We ran r2SCAN on an O vacancy with added 2 F near the interface of SiO2 on Si(001) (model 3) (0.3 Å from interface 1 on the Si side) (remark: one site in one model; shallow levels aren't counted; includes a wider rearrangement of the stack) and found that its charge state stable for all Fermi levels in the Si band gap is 0.00 e. When a regular Hf atom (as a self-trapping site) near the interface of La-doped HfO2/SiO2 on Si(001) (3.9 Å into the amorphous HfO2 from interface 2, the first interface of SiO2 with HfO2, at a site bonded to 5 O) is calculated with r2SCAN (remark: one site in one model; shallow levels aren't counted), the charge state stable for all Fermi levels in the Si band gap is 0.00 e.